First-principles data

We ran TPSS on InAl [P4/mmm] (remark: doubtful: the cell and its end members may not have kept one structure) and found that its ΔH_mix from the Fm-3m end members Al and In is 180.3 meV/atom.